DFT results

Hf6Fe5Ir (space group Cmmm) by r²SCAN => V/N 16 Å3/atom
Cu2CdSnSeS3 (space group Cm) by r²SCAN => B_0 69 GPa
verneite (Na2Ca3Al2F14) by a learned potential, on slabs that it relaxed and DFT didn't => weighted surface energy ⟨γ⟩ from the Wulff construction (slabs optimised with an ML potential, not with DFT) 0.70 J/m2, area fraction of the dominant facet family in the Wulff shape (MLIP-relaxed slabs, no DFT relaxation) 52 %, equilibrium morphology flatness from MLFF-optimised slabs without DFT re-optimisation 1, elongation of the Wulff polyhedron based on surface slabs relaxed by a machine-learned force field instead of DFT 1, Wulff particle sphericity Ψ (surface slabs relaxed by a machine-learning force field, not DFT) 0.97
Zr6Pb2O (space group P4/mnc) by r²SCAN => ρ 8.79 g/cc, signed distance to the hull of all other phases (positive above) 125 meV per atom, cohesive energy (E_coh) 5.49 eV per atom, density of states at the Fermi energy 0.56 per eV per atom